{"formula": "rhombohedral CrNb₂Hf₂C₅", "sg": "R3m", "xc": "DFT-PBEsol", "mean atomic volume [Å^3/atom]": 10.9}
{"formula": "Fe2AsSb", "sg": "Amm2", "case": "+3% biaxial strain in the (001) plane, other dimensions held", "xc": "PET-OMat-S (machine-learned potential)", "strain energy E_s [meV per atom]": 19.27, "average of the two in-plane principal stresses (tension taken as positive) [GPa]": 5.928}
{"formula": "MgLa2O4", "sg": "I4/mmm", "xc": "DFT-PBE", "mean atomic volume [Å^3/atom]": 13.8}
{"formula": "cubic C", "sg": "Fd-3m", "case": "+5.4% shear, axes [110] and [001]", "xc": "DFT-PBEsol", "average nearest-neighbor distance [Å]": 1.506, "smallest first-neighbour distance of carbon [Å]": 1.506, "d_max from C to its first coordination shell [Å]": 1.575}